At the PBEsol level, the band of the bend of OH bonded to Hf and Zr (the highest in wavenumber of 3 such; one mode per cell) at the reacting site after the step Zr-O-H* + HfCl4 → Zr-O-HfCl3* + HCl (earlier: ZrCl4 binds at O-H and loses Cl as HCl, then H2O replaces the grafted group's Cl with OH, releasing HCl (three times)) on α-cristobalite SiO2(101) surface with 4.9 single silanol groups per nm² (A_cell = 1.6 nm²) (remark: not checked against measurements; the product may have lower forms; rough, from few k-points) shows an infrared band strength per cell, summed over the two in-plane axes of 380 km/mol. At the binary-encounter-Bethe (BEB) theory on G0W0 levels//ωB97X-D3(BJ) level, gaseous BMe2(OSiH3) (name: dimethyl(siloxy)borane) (remark: not checked against measurements) shows a total ionisation cross section σ_ion for 12 eV electrons of 0.118 Å², a total ionisation cross section σ_ion for 15 eV electrons of 1.30 Å², a total ionisation cross section σ_ion for 20 eV electrons of 4.61 Å², a total ionisation cross section σ_ion for 30 eV electrons of 9.36 Å², a total ionisation cross section σ_ion for 50 eV electrons of 13.1 Å² and a total ionisation cross section σ_ion for 70 eV electrons of 13.9 Å². According to rev-vdW-DF2, Ru(acac)2(CO)2 adsorbed on Al-terminated RuAl(100) precovered with 14.9 Al per nm² (1.61 nm² cell, acac: acetylacetonate) (remark: the program warned about an electronic state; an adsorbed state may be short-lived; the layer is metastable) has a nearest-neighbour Ru_ads–Al_surf distance of 3.03 Å, a nearest-neighbour O_ads–Al_surf distance of 1.82 Å, a nearest-neighbour C_ads–Al_surf distance of 2.12 Å, a longest intra-adsorbate C-C bond length of 1.51 Å, a largest Ru-O bond length inside the adsorbate of 2.19 Å and a largest C-O bond length inside the adsorbate of 1.45 Å. According to r²SCAN ΔSCF on r²SCAN+rVV10 geometries, an O atom (in C9H21O3Ti; bonded to C and Ti) of the adsorbed product of the step Ti(OiPr)4 → Ti(OiPr)3* + OiPr* on clean m-HfO2(-111) (coverage = 0.76/nm2) (remark: its lab check passed, but had no case like this; the product may have lower forms) has an O 1s binding energy (referenced to the vacuum level of the adsorbate-free surface, calibrated to one measured line) of 536.70 eV, an O 1s core-level shift with respect to the substrate line of 1.21 eV, an initial-state contribution to the O 1s core-level shift relative to the substrate peak of 0.87 eV and a screening component of the substrate-referenced oxygen 1s binding-energy shift of 0.34 eV.